{"compound": "amorphous InGaZnO4 generated with a cooling rate of 270 K/ps", "system": "O atom (bonded to 1 In and 2 Ga; 2.29 Å from the defect) at interstitial H (charge +1; as a hydroxyl; nearest metals Ga at 2.3 Å, In at 2.5 Å, Ga at 2.5 Å, Zn at 2.6 Å and Ga at 2.7 Å)", "method": "r²SCAN", "remark": "such values missed their lab check; a learned potential made the glass", "C_Q(¹⁷O) [MHz]": 5.64, "asymmetry parameter of the nuclear quadrupole interaction": 0.60}